Computed values

Formula; Symmetry; Method; Energy of formation [eV per atom]
ScCrC2; P4/nmm, no. 129; WC; -0.30
CaInZnSi2; I-4m2, no. 119; mBEEF; -0.05
BaAs2O6; C2/c, no. 15; r2SCAN meta-GGA; -1.94
PdZn8; I4/mmm, no. 139; SG4; -0.14